{"formula": "chalcopyrite AgAlTe2", "case": "temperature: 300, grain: 20, mass of: Ag, mass: 6.9", "xc": "Boltzmann equation in PBEsol, with Ag's mass set to 6.9", "mean lattice thermal conductivity in grains of 20 nm at 300 K by the Boltzmann equation in PBEsol, with one element's mass changed [W/(m K)]": 1.41}